Computed values

| Crystal | System | Functional | Remark | Increase in resistance-area product over the clean boundary [fΩ m²] | RA product [fΩ m²] | 1 − T̄ (T̄ = mean electron transmission probability) [%] | Landauer conductance per unit area [×10¹⁵ S/m²] |
|---|---|---|---|---|---|---|---|
| Zn at the Σ9 (221)[1-10] symmetric tilt grain boundary in fcc Rh | taking the place of rhodium atoms, 2.31 solute atoms per square nanometre | r2SCAN + Landauer transport | this method missed its lab check on pure metals' clean boundaries; may not be converged | 0.080 | 0.485 | 52.2 | 1.077 |
| Ru substituting for Co at the Σ3 (112)[1-10] symmetric tilt grain boundary of fluorite CoSi2 | GB solute coverage = 0.96 atoms nm⁻² | LAK + Landauer transport | the same calculation in r2SCAN missed its lab check on pure metals' clean boundaries; may not be converged | 0.14 | 1.94 | 61.0 | 0.3144 |
| cobalt-containing Σ = 7 (321)[-111] symmetrical tilt boundary in face-centred cubic Ir | taking the place of iridium atoms, 1.21 solute atoms per square nanometre | r2SCAN + Landauer transport | this method missed its lab check on pure metals' clean boundaries; what a magnetic solute adds depends strongly on the functional; may not be converged | 0.048 | 0.803 | 61.7 | 0.7679 |
| P segregated to the Σ3 (112)[1-10] coherent twin STGB in body-centred cubic W | taking the place of tungsten atoms, 1.36 solute atoms per square nanometre | LAK + Landauer transport | the same calculation in r2SCAN missed its lab check on pure metals' clean boundaries; the functionals differ widely on the added resistance; may not be converged | 0.27 | 1.38 | 50.2 | 0.3643 |
| Ni-doped Σ13 (431)[-111] symmetric tilt GB in fcc Cu | taking the place of copper atoms, 1.02 solute atoms per square nanometre | PBEsol + Landauer transport | the same calculation in r2SCAN missed its lab check on pure metals' clean boundaries; the solute hardly binds there; the solute's site lies off the boundary plane; may not be converged | 0.010 | 0.151 | 14.9 | 0.9852 |
| O at the Σ11 STGB (boundary plane (113), tilt axis [1-10]) in fcc Al | interstitially segregated, 1.08 solute atoms per square nanometre | LAK + Landauer transport | the same calculation in r2SCAN missed its lab check on pure metals' clean boundaries; may not be converged | 0.035 | 0.395 | 35.8 | 0.9047 |
| Ti substituting for Al at the Σ9 (221)[1-10] symmetric tilt grain boundary in CsCl-type NiAl | 4.06 solute atoms per nm² | PBEsol + Landauer transport | the same calculation in r2SCAN missed its lab check on pure metals' clean boundaries; a lower structure may exist; may not be converged | 0.25 | 1.31 | 58.3 | 0.4437 |
| Mo_Sc substitutional defect at the Σ11 (113)/[1-10] symmetric tilt GB in L1₂ Al3Sc | GB solute coverage = 0.9 atoms nm⁻² | r2SCAN + Landauer transport | this method missed its lab check on pure metals' clean boundaries; may not be converged | 0.030 | 1.77 | 50.3 | 0.2844 |
| Sn_Al substitution at the (112)[1-10] STGB in θ-CuAl2 | GB solute coverage = 1.21 atoms nm⁻² | LAK + Landauer transport | the same calculation in r2SCAN missed its lab check on pure metals' clean boundaries; may include another fault beside the boundary; a lower structure may exist; may not be converged | 0.014 | 0.626 | 37.9 | 0.6052 |
| F-decorated (21-31) twin boundary of hcp-Ru | taking the place of ruthenium atoms, 3.21 solute atoms per square nanometre | PBEsol + Landauer transport | the same calculation in r2SCAN missed its lab check on pure metals' clean boundaries; the solute changed the boundary's structure; may not be converged | 0.125 | 0.892 | 57.3 | 0.6428 |